Computed values

LAK on r2SCAN geometries predicts that an H atom (neighbours Zn at 1.67 Å (which has 4 O), Zn at 1.71 Å (3 O); nearest O at 2.26 and 2.35 Å) with the most spin in its sphere at interstitial H (charge 0; as H on metal; nearest metals Zn at 1.7 Å, Zn at 1.7 Å, Ga at 2.8 Å, In at 3.1 Å and In at 3.2 Å) in a-InGaZnO4 (cooling rate 3 K/ps) (remark: a learned potential made the glass; the structure isn't a minimum in HSE06; this form is never the stable one in HSE06) has a ¹H isotropic hyperfine coupling constant of 672 MHz, a ¹H A-tensor principal value (smallest by absolute value) of 670 MHz, a ¹H A-tensor principal value (middle by absolute value) of 671 MHz and a strongest principal hyperfine coupling to the hydrogen-1 nucleus of 676 MHz.

LAK gives tetragonal PdTeI [#131] (r2SCAN-relaxed structure) (remark: without dispersion, so weakly bound layers or chains may lie too far apart) a vF (Fermi-surface average) of 9.03 ×10⁵ m/s.